Within r2SCAN, the neutral hafnium vacancy (V_Hf) in HfIn2 (P4/mmm, No. 123) (24-atom host supercell) is found to have a mean density of states in a window of roughly ±0.4 eV centred on EF of 0.685 states/eV per atom.

A hydrogen-for-oxygen substitution (H_O) (site 1 of 2) in 9R-BaRuO3 (R-3m, No. 166) (1 of 18 replaced) was studied in HISS, where its mean density of states in a window of roughly ±0.4 eV centred on EF equals 0.117 states/eV per atom.

Zr2TiIn (P4/mmm) was studied in r2SCAN, where its mean density of states in a window of roughly ±0.4 eV centred on EF equals 1.044 states/eV per atom.

A gold-for-palladium substitution (Au_Pd) in Ti3PdAl2 (Cmmm, No. 65) (1 of 6 replaced) was studied in MS0, where its mean density of states in a window of roughly ±0.4 eV centred on EF equals 0.891 states/eV per atom.

Within LDA, neutral antisite silver on the sulfur sublattice (Ag_S) in AgS2 (Pa-3, No. 205) (24-atom host supercell) is found to have a mean density of states in a window of roughly ±0.4 eV centred on EF of 0.432 states/eV per atom.

Within HISS, a titanium-for-tungsten substitution (Ti_W) in W2RhCo (I4/mmm, No. 139) (1 of 16 replaced) is found to have a mean density of states in a window of roughly ±0.4 eV centred on EF of 0.420 states/eV per atom.

In2SnGeTe4 (P2/m, No. 10) was studied in r2SCAN+SOC, where its mean density of states in a window of roughly ±0.4 eV centred on EF equals 0.387 states/eV per atom.

ZrTiAs (I4/mmm, No. 139) was studied in HSE06, where its mean density of states in a window of roughly ±0.4 eV centred on EF equals 0.431 states/eV per atom.

A vanadium-for-niobium substitution in NbMnFeAl (F-43m, No. 216) (1 of 8 replaced) was studied in PBEsol, where its mean density of states in a window of roughly ±0.4 eV centred on EF equals 0.907 states/eV per atom, its spin polarisation of the electronic states near the Fermi level equals -52.90 %, its net spin magnetic moment per cell equals 7.727 Bohr magnetons and its largest atomic spin magnetic moment equals 0.861 Bohr magnetons.

Neutral antisite magnesium on the silver sublattice (Mg_Ag) in Ca3Mg2Ag (P4/mmm, No. 123) (24-atom host supercell) was studied in LDA, where its mean density of states in a window of roughly ±0.4 eV centred on EF equals 0.820 states/eV per atom.

Within r2SCAN+SOC, a copper-for-tantalum substitution (Cu_Ta) (12-fold site) in Ta3B2 (P4/mbm, No. 127) (8.33% Cu doping) is found to have a mean density of states in a window of roughly ±0.4 eV centred on EF of 0.307 states/eV per atom.

Within HSE06, Pd substituting for Si (9-fold site) in Ta5Si3 (Fmmm) (1 in 12) is found to have a mean density of states in a window of roughly ±0.4 eV centred on EF of 0.235 states/eV per atom.